Simulation summary

Task: estimate the harmonic transition-state theory on RPBE//rev-vdW-DF2 result for *RhH(CO)4 → *RhH(CO)3 + *CO on Rh(111) (CO precoverage 7.9 nm⁻²) (supercell area of 1.01 nm²) (remark: a bond is so stretched that an adsorbate may be little more than its pieces; a ligand is bound by another atom than usual; a pose with a barely broken bond is lower; an adsorbed state may be short-lived; the saddle has no imaginary mode on a rigid slab; may be too fast, as any rise to the separated fragments isn't counted).
Answer: log10(k_1/s⁻¹), forward step, T = 200 °C 13.0, log10(k_1/s⁻¹), forward step, T = 300 °C 13.1 and log10(k_1/s⁻¹), forward step, T = 400 °C 13.1

Q: What does harmonic transition-state theory on rev-vdW-DF2 give for the reaction SiH3SiH2* → SiH3* + SiH2* on Ni-terminated δ-Ni2Si(100) (axes b < a < c) precovered with 13.4 Si per nm² (supercell area of 1.05 nm²) (remark: this method missed its lab check on clean surfaces' barriers; the surface itself rearranges)?
A: The log10(k_1/s⁻¹), forward step, T = 200 °C is -2.6, the log10(k_1/s⁻¹), forward step, T = 300 °C is 0.1, the log10(k_1/s⁻¹), forward step, T = 400 °C is 1.9 and the log10 of the reverse rate constant in s⁻¹ at 300 °C, per site at unit coverages is -2.8.

Task: estimate the harmonic transition-state theory on optB88-vdW//rev-vdW-DF2 result for the SiHCl3* → SiCl3* + H* step on IrSi(011) with Si termination, axes b < a < c, and 5.1 F per nm² preadsorbed (supercell area of 1.57 nm²) (remark: the same calculation in rev-vdW-DF2 missed its lab check on clean surfaces' barriers; may be too fast, as any rise to the separated fragments isn't counted).
Answer: log10(k_1/s⁻¹), forward step, T = 200 °C 7.9, log10(k_1/s⁻¹), forward step, T = 300 °C 8.7 and log10(k_1/s⁻¹), forward step, T = 400 °C 9.2

Task: estimate the harmonic transition-state theory on r2SCAN+rVV10//rev-vdW-DF2 result for the reaction H2* + I* → HI* + H* on Hf/N-terminated HfN(100) (remark: the same calculation in rev-vdW-DF2 missed its lab check on barriers; freeing the products takes more than this barrier; the path's real top is probably higher; only an estimate, as no saddle converged; a reactant or product has no intact minimum).
Answer: log10(k_f/s⁻¹) at 200 °C, per site at unit coverages -10.0, log10(k_f/s⁻¹) at 300 °C, per site at unit coverages -6.2 and log10(k_f/s⁻¹) at 400 °C, per site at unit coverages -3.6

Task: estimate the harmonic transition-state theory on r2SCAN+rVV10//rev-vdW-DF2 result for ligand loss from adsorbed Ti(N(CH3)2)3 to adsorbed Ti(N(CH3)2)2 plus adsorbed N(CH3)2 on the Si/Ti-terminated (0001) surface of Ti5Si3 (remark: the same calculation in rev-vdW-DF2 missed its lab check on barriers; run without spin, with rev-vdW-DF2's change with spin added; the program warned about an electronic state).
Answer: log10(k_1/s⁻¹), forward step, T = 200 °C 9.2, log10(k_1/s⁻¹), forward step, T = 300 °C 9.9, log10(k_1/s⁻¹), forward step, T = 400 °C 10.5 and log10 of the reverse rate constant in s⁻¹ at 300 °C, per site at unit coverages 5.2

Task: estimate the harmonic transition-state theory on RPBE//rev-vdW-DF2 result for CCHCHCHC(ads) → CHCHC(ads) + CHC(ads) on Al/Cu-terminated θ CuAl2(101) (remark: the barrier may be too low, as DFT didn't follow the whole path).
Answer: log10(k_1/s⁻¹), forward step, T = 200 °C 1.5, log10(k_1/s⁻¹), forward step, T = 300 °C 3.7, log10(k_1/s⁻¹), forward step, T = 400 °C 5.2 and log10 of the reverse rate constant in s⁻¹ at 300 °C, per site at unit coverages 7.3

Q: What does harmonic transition-state theory on rev-vdW-DF2 give for the splitting of CHCHCHCHCH* into CHCHCHCH* and CH* on the Ni2Al3(10-11) surface with aluminum as the outermost layer (remark: this method missed its lab check on barriers)?
A: The log10(k_1/s⁻¹), forward step, T = 200 °C is 4.1, the log10(k_1/s⁻¹), forward step, T = 300 °C is 5.8, the log10(k_1/s⁻¹), forward step, T = 400 °C is 6.9 and the log10 of the reverse rate constant in s⁻¹ at 300 °C, per site at unit coverages is -0.2.

Q: What does harmonic transition-state theory on optB88-vdW//rev-vdW-DF2 give for the reaction TiCp2* → Ti(Cp)* + (Cp)* on Si-terminated C49-TiSi2(021) (axes a < c < b) (remark: the same calculation in rev-vdW-DF2 missed its lab check on barriers; the surface itself rearranges)?
A: The log10(k_1/s⁻¹), forward step, T = 200 °C is 6.0, the log10(k_1/s⁻¹), forward step, T = 300 °C is 7.4 and the log10(k_1/s⁻¹), forward step, T = 400 °C is 8.4.

Q: What does harmonic transition-state theory on r2SCAN+rVV10//rev-vdW-DF2 give for the reaction Ru(EtCp)(dmpd)* → Ru(CH3C(CH2)CHC(CH2)CH2)(EtCp)* + H* on Ru(10-15) precovered with 1.2 dmpd per nm² (1.69 nm² cell, dmpd: 2,4-dimethylpentadienyl) (remark: the same calculation in rev-vdW-DF2 missed its lab check on clean surfaces' barriers; may be too fast, as any rise to the separated fragments isn't counted)?
A: The log10(k_1/s⁻¹), forward step, T = 200 °C is 7.6, the log10(k_1/s⁻¹), forward step, T = 300 °C is 8.5 and the log10(k_1/s⁻¹), forward step, T = 400 °C is 9.1.

Task: estimate the harmonic transition-state theory on optB88-vdW//rev-vdW-DF2 result for HCHO(ads) → CH2(ads) + O(ads) on acetylacetonate-covered Ir(111) (3.1 ligands/nm²) (1.61 nm² cell, acac: acetylacetonate) (remark: the same calculation in rev-vdW-DF2 missed its lab check on clean surfaces' barriers; the layer rearranges into a higher form than its reference, and a lower one may exist; the layer has a lower arrangement that the search missed; the barrier may be too high, as the path starts above the reactants' lowest state; the search may have missed a lower arrangement of the layer).
Answer: log10(k_1/s⁻¹), forward step, T = 200 °C -3.4, log10(k_1/s⁻¹), forward step, T = 300 °C -0.6 and log10(k_1/s⁻¹), forward step, T = 400 °C 1.4

Q: What does harmonic transition-state theory on RPBE//rev-vdW-DF2 give for the reaction SiH2Cl2* → SiH2Cl* + Cl* on Si-terminated CoSi2(111) precovered with 0.7 iPr-dad per nm² (1.49 nm² cell, iPr-dad: 1,4-diisopropyl-1,4-diazabutadiene) (remark: the reactant is unbound in this method, so this means little)?
A: The log10(k_1/s⁻¹), forward step, T = 200 °C is 3.8, the log10(k_1/s⁻¹), forward step, T = 300 °C is 5.2 and the log10(k_1/s⁻¹), forward step, T = 400 °C is 6.2.

Q: What does harmonic transition-state theory on optB88-vdW//rev-vdW-DF2 give for N transfer from adsorbed CH3NC(CH3)N to the Ni/Si-terminated NiSi(010) surface (unit cell with b < a < c) to give CH3CNCH3* and N* (remark: the same calculation in rev-vdW-DF2 missed its lab check on barriers)?
A: The log10(k_1/s⁻¹), forward step, T = 200 °C is 2.4, the log10(k_1/s⁻¹), forward step, T = 300 °C is 4.1, the log10(k_1/s⁻¹), forward step, T = 400 °C is 5.4 and the log10 of the reverse rate constant in s⁻¹ at 300 °C, per site at unit coverages is -0.6.

Q: What does harmonic transition-state theory on rev-vdW-DF2 give for the reaction Ti(CH3)(NH2)Cp2* → Ti(CH3)Cp2* + NH2* on N/Ti-terminated TiN(100) (remark: this method missed its lab check on barriers; the barrier may be too low, as DFT didn't follow the whole path)?
A: The log10(k_1/s⁻¹), forward step, T = 200 °C is 1.9, the log10(k_1/s⁻¹), forward step, T = 300 °C is 4.0, the log10(k_1/s⁻¹), forward step, T = 400 °C is 5.5 and the log10 of the reverse rate constant in s⁻¹ at 300 °C, per site at unit coverages is 2.8.

Q: What does harmonic transition-state theory on r2SCAN+rVV10//rev-vdW-DF2 give for the reaction Mo(NH2)(PF3)3* → Mo(NH2)(PF3)2* + PF3* on Mo/N-terminated β-Mo2N(001) (remark: the same calculation in rev-vdW-DF2 missed its lab check on barriers; further bonds break past the saddle)?
A: The log10(k_1/s⁻¹), forward step, T = 200 °C is 2.3, the log10(k_1/s⁻¹), forward step, T = 300 °C is 4.0, the log10(k_1/s⁻¹), forward step, T = 400 °C is 5.2 and the log10 of the reverse rate constant in s⁻¹ at 300 °C, per site at unit coverages is 6.0.

Task: estimate the harmonic transition-state theory on RPBE//rev-vdW-DF2 result for the dissociation of adsorbed CH3CH2OH into adsorbed CH3CHOH and H on Pt(111) (remark: the reactant is unbound in this method, so this means little).
Answer: log10(k_1/s⁻¹), forward step, T = 200 °C 7.7, log10(k_1/s⁻¹), forward step, T = 300 °C 8.6 and log10(k_1/s⁻¹), forward step, T = 400 °C 9.3

Task: estimate the harmonic transition-state theory on r2SCAN+rVV10//rev-vdW-DF2 result for the surface reaction CH3CH2CHC_ads → CH3CHCHC_ads + H_ads on tetragonal MoSi2(110) terminated by both Mo and Si atoms (remark: the same calculation in rev-vdW-DF2 missed its lab check on barriers).
Answer: log10(k_1/s⁻¹), forward step, T = 200 °C 7.7, log10(k_1/s⁻¹), forward step, T = 300 °C 8.5, log10(k_1/s⁻¹), forward step, T = 400 °C 9.1 and log10 of the reverse rate constant in s⁻¹ at 300 °C, per site at unit coverages 7.8